With DFT-LDA, we obtain for a (111) film of AuBi2 (about 8 Å thick) a N(E) within ~0.2 eV of E_F of 0.449 states/eV per atom. Calculations on an iodine-for-tellurium substitution (ITe) (site 3 of 3) in bismuth monotelluride in P-3m1 (1 in 18) with DFT-LDA (remark: doubtful: it includes the strain energy of another functional's geometry) yield an energy of substitution of -0.13 eV. With MACE-MPA-0+D3(BJ) (machine-learned potential), we obtain for an antimony-for-arsenic substitution (SbAs) in tantalum monoarsenide in I41md (1 in 18) an energy of substitution of 1.61 eV. Calculations on the CdZnSeTe(11-20) surface in R3m (8.6 Å film) with r²SCAN yield an electron affinity of 3.82 eV. Calculations on vacancy-ordered double perovskite cesium hexachlorotellurate(IV) in Fm-3m with PET-OMAD-S+D3(BJ) (machine-learned potential) yield a formation energy from the elements of -1.49 eV atom⁻¹. With rev-vdW-DF2, we obtain for a 2D form of boron monophosphide in P63/mmc (1 layer) an energy of cleavage of 0.35 J m-2. Calculations on In4AlP5 in I-4 with GGA-PBE yield a formation energy from the elements of -0.32 eV atom⁻¹. Calculations on Cu2TlSe2 in I4/mmm with r2SCAN+SOC yield a N(E) within ~0.2 eV of E_F of 0.445 states/eV per atom. Calculations on the CoCuAl2(1 1 0) surface in P4/mmm (4.0 Å film) with GGA-PBEsol yield a N(E) within ~0.2 eV of E_F of 0.703 states/eV per atom and a maximum local spin moment of 0.655 μB. Calculations on the Al2GeSiO7(0 1 0) surface in Cm (3.9 Å film) with GGA-PBEsol (remark: doubtful: the cell's symmetry or starting geometry may have kept it from a lower structure) yield an IP of 5.72 eV. Calculations on 3R-MoSSe in R3m with MS2 (remark: doubtful: it includes the strain energy of another functional's geometry) yield a formation energy from the elements of -0.78 eV atom⁻¹. With HSE06@PBE, we obtain for Ga5PAs4 in Cm a calculated largest E_g near the Fermi energy of 1.483 eV and a calculated HOMO-LUMO gap of 1.483 eV. When GaP0.2As0.8 (alloy, F-43m) is measured, the band gap is 1.65 eV (300 K, direct, electroreflectance). With r²SCAN, we obtain for the YSc2In2N5(0 1 0) surface in Imm2 (9.2 Å film) an IP of 4.03 eV. With GGA-PBEsol, we obtain for the Ru5Pt(0 1 0) surface in Pmmn (19.3 Å film) a N(E) within ~0.2 eV of E_F of 1.051 states/eV per atom. Calculations on TiBiRu2O6 in R3 with revPBE (remark: doubtful) yield a N(E) within ~0.4 eV of E_F of 0.426 states/eV per atom and an electron spin polarization in an energy window around E_F of -33.69 %. With r²SCAN, we obtain for the YCuAs2(1 0 0) surface in P4/nmm (5.8 Å film) a WF of 4.45 eV. With SevenNet-0 (machine-learned potential), we obtain for the titanium(II) selenide(0 0 1) surface in Pnma (6.2 Å film) a surface energy γ of 0.47 J m-2. With rev-vdW-DF2, we obtain for ZrSnSSe3 in P3m1 (under +2.4% of biaxial strain in the (0001) plane) a lattice parameter along the a axis of 3.873 angstrom and a unit cell dimension c of 11.98 angstrom. Calculations on the (100) surface of InAlO3 in C2/m (12.8 Å film) with DFT-LDA (remark: doubtful: it includes the strain energy of another functional's geometry) yield a surface energy γ of 0.74 J m-2. With RPBE, we obtain for the (110) surface of zinc-blende GaAs in F-43m (18.1 Å film) an IP of 4.80 eV. Experiment gives it an ionisation energy of 5.5 eV (zinc blende, single crystal, (110) face, cleaved in UHV). Calculations on EuZn2P2 in P-3m1 with GGA-PBEsol yield a V/N of 18.8 Å3/atom. With HSEsol, we obtain for the (111) surface of K2S in Fm-3m (12.9 Å film) an electron affinity of 1.01 eV. With PBE+D3(BJ), we obtain for a neutral selenium vacancy defect (VSe) (site 3 of 5) in Sb8Se5S7 in Pm (40-atom cell, from the pure elements) a defect formation enthalpy ΔH_f of 1.60 eV. With GGA-PBE, we obtain for the (101) surface of tetragonal TlInSe2 in I4/mcm (10.4 Å film) an IP of 4.75 eV. Calculations on the Li2PbGeS4(1 0 0) surface in I-42m (16.2 Å film) with r²SCAN yield a surface energy γ of 0.46 J m-2. With r²SCAN, we obtain for Au substituting for Cu in AgCuSn in I4/mmm (25% Au) a N(E) within ~0.4 eV of E_F of 0.315 states/eV per atom. With GGA-PBEsol, we obtain for a neutral indium vacancy defect (VIn) (site 1 of 7) in In7GaN8 in P3m1 (48-atom cell) a net spin magnetic moment per cell of 3.028 μB and a maximum local spin moment of 0.482 μB. Calculations on the (110) surface of MnCo in Pm-3m (9.9 Å film) with r²SCAN yield a net magnetic moment μ of 2.25 μ_B/atom. With AM05, we obtain for a neutral oxygen vacancy defect (Va_O) in rutile vanadium(IV) oxide in P42/mnm (24-atom cell) (remark: doubtful) a net spin magnetic moment per cell of 7.98 μB. Calculations on CsRb in P21/m with PET-MAD-S 1.6 (machine-learned potential) yield a V/N of 108.0 Å3/atom. Calculations on the (010) surface of cotunnite-type CaH2 in Pnma (5.3 Å film) with GGA-PBEsol yield a surface energy γ of 0.78 J m-2. Calculations on the barium silicide(11-20) surface in P6/mmm (12.3 Å film) with GGA-PBEsol yield a calculated bandgap of 0.00 eV. Experimentally, bulk BaSi2 (Pnma) has a band gap of 1.3 eV.